Simulation summary

1. AuNi4Tm [No. 216]: r²SCAN reflectance at 450 nm 59 %, reflectance at 550 nm 65 %, reflectance at 633 nm 66 %, reflectance at 650 nm 66 %
2. ZrNi [Pmma]: r²SCAN magnitude of the Ni quadrupole coupling constant 13.8 MHz, highest-frequency Ni NQR line 7.24 MHz
3. Ba6IrF [R-3]: r²SCAN μ_0M_s 0.003 T
4. Ba2MgFe2B2P4O18 [P1]: r²SCAN+U volume per atom 12.1 Å^3/atom
5. Ti$_3$Au$_2$ [I4/mmm]: r²SCAN N(E$_F$) with SOC 0.47 per eV per atom
6. Mn$_3$FeGe$_2$ [Ibam]: r²SCAN product of resistivity and electron mean free path along the least favourable axis 61.3 ×10⁻¹⁶ Ω m²
7. LiZnCrF$_6$ [P-31c]: r²SCAN+U ab-plane effective electron mass 9.0 mₑ, m$_e$* along c 2.8 mₑ
8. MgNiPtGa [I-4m2]: r²SCAN bare Drude plasma energy 6.43 eV, minimum unscreened plasma energy over polarizations 5.11 eV, position of the lowest plasmon resonance 17.32 eV, Q$_{LSP}$ (−ε′/ε″) at 633 nm 0.39, percentage of solar radiation absorbed by an opaque slab 37 %, visible transmittance T$_{vis}$ at a film thickness of 10 nm 33 %